According to DFT-r2SCAN, orthorhombic Ti2GeO6 (Ibam) has a formation energy of -2.7 eV/atom.

At the DFT-r2SCAN level, cubic TiNb3Co4Ge4 (titanium niobium cobalt germanide) (P-43m) shows a formation energy of -0.5 eV/atom.

At the DFT-r2SCAN level, monoclinic NaBiSiO5 (C2/c) shows a formation energy of -1.9 eV/atom.

At the DFT-r2SCAN level, tetragonal MnFeAl4 intermetallic (P4/mmm) shows a formation energy of -0.2 eV/atom.

At the r2SCAN+rVV10 level, orthorhombic MgBe2SeS2 (Imm2) shows a formation energy of -1.2 eV/atom.

At the HSEsol level, orthorhombic nickel metavanadate (NiV2O6) (Pbcn) shows a formation energy of -2.2 eV/atom.

At the r2SCAN+U level, triclinic Mn4Sb2O9 (P-1) shows a formation energy of -1.9 eV/atom.

According to DFT-r2SCAN, tetragonal Zr4Au2C3 (zirconium gold carbide) (P4/mmm) has a formation energy of -0.7 eV/atom.

At the DFT-r2SCAN level, tetragonal Mn2Co intermetallic (I4/mmm) shows a formation energy of -0.2 eV/atom.

According to DFT-HSE06, triclinic InGa3O6 (indium gallium oxide) (P-1) has a formation energy of -1.9 eV/atom.

At the DFT-r2SCAN level, orthorhombic Nd5RuGe3 (neodymium ruthenium germanide) (Pnma) (nonmagnetic calculation) shows a formation energy of -0.8 eV/atom.

According to r2SCAN+U, tetragonal CrGeSbO6 (P42nm) has a formation energy of -2.0 eV/atom.

According to r2SCAN+U+rVV10, CuGeSiO5 (P21/c) has a formation energy of -2.0 eV/atom.

At the DFT-r2SCAN level, cubic Pb2TiGeO6 (Fm-3m) shows a formation energy of -2.0 eV/atom.

At the r2SCAN+rVV10 level, Sr3Al3TaSi2O14 (P321) shows a formation energy of -3.4 eV/atom.

At the DFT-r2SCAN level, triclinic Sn2(AsO4)(PO4)(OH)2·2H2O (P-1) shows a formation energy of -1.5 eV/atom.

According to r2SCAN+U, tetragonal PbNi19O20 (lead nickel oxide) (P4/nmm) has a formation energy of -1.2 eV/atom.

According to DFT-r2SCAN, rhombohedral Sc2Al2C3 (scandium aluminum carbide) (R-3m) (nonmagnetic calculation) has a formation energy of -0.6 eV/atom.

At the DFT-r2SCAN level, monoclinic Mo4AuGaN2 (molybdenum gold gallium nitride) (P2/m) shows a formation energy of -0.3 eV/atom.

According to DFT-r2SCAN, Mo2PtN (P63/mmc) has a formation energy of -0.3 eV/atom.

According to DFT-r2SCAN, tetragonal VMnAu2 intermetallic (P4mm) has a formation energy of -0.2 eV/atom.

At the r2SCAN+rVV10 level, CsRbAg2PdTe3 (Cmce) shows a formation energy of -0.6 eV/atom.

At the r2SCAN+D4 level, monoclinic Nb3Te2Br4 (C2/m) shows a formation energy of -0.9 eV/atom.

According to DFT-r2SCAN, hexagonal ZrNb2N4 (zirconium niobium nitride) (P63/mmc) has a formation energy of -1.2 eV/atom.

At the r2SCAN+rVV10 level, Cs2Sb2TeS3 (P-1) shows a formation energy of -0.8 eV/atom.

At the DFT-r2SCAN level, orthorhombic YRhGeO5 (Pbam) shows a formation energy of -2.2 eV/atom.

According to DFT-PBEsol, tetragonal KLiCo2Ga5 intermetallic (I4/mcm) has a formation energy of 0.0 eV/atom.

According to r2SCAN+rVV10, orthorhombic NaLiNdCuOSeS (Pmmn) has a formation energy of -1.8 eV/atom.

At the DFT-r2SCAN level, orthorhombic Ba2(AsO4)Cl (Pbcm) shows a formation energy of -2.6 eV/atom.

According to DFT-r2SCAN, rhombohedral TcPt4 intermetallic (R-3m) (nonmagnetic calculation) has a formation energy of 0.0 eV/atom.

At the DFT-r2SCAN level, hexagonal ZnRe2N4 (zinc rhenium nitride) (P63/mmc) shows a formation energy of -0.2 eV/atom.

According to r2SCAN+D4, monoclinic Lu2HfS5 (lutetium hafnium sulfide) (C2/m) has a formation energy of -2.1 eV/atom.